DFT results

a Ga vacancy with added 3 H near the interface of amorphous SiO2 on amorphous InGaZnO4 (2.6 Å into the amorphous InGaZnO4 from interface 1) was studied in HSE06 (remark: one site in one model; shallow levels aren't counted; the passivant doesn't stay bonded at the defect; includes a wider rearrangement of the stack), where its stable charge state at the a-InGaZnO4 VBM equals 6 e and its charge state of lowest formation energy at the conduction band minimum of amorphous InGaZnO4 equals 0.00 e.
Within HISS, W_Ga point defect close to the interface of amorphous Al2O3 on amorphous InGaZnO4 (d = 0.6 Å from interface 2 into a-InGaZnO4, local coordination 5 × O) (remark: one site in one model; shallow levels aren't counted) is found to have a stable charge state at the a-InGaZnO4 VBM of 3 e and a charge state of lowest formation energy at the conduction band minimum of amorphous InGaZnO4 of 2 e.